Computed values

[PBEsol at r2SCAN's lattice] zinc-blende GaAs, C interstitial, charge state 0, Cs symmetry, close to C2v (remark: the ground state's spin is unsure): length of the C–As bond at the defect center in a supercell of 64 lattice sites with single-k-point sampling = 1.842 angstrom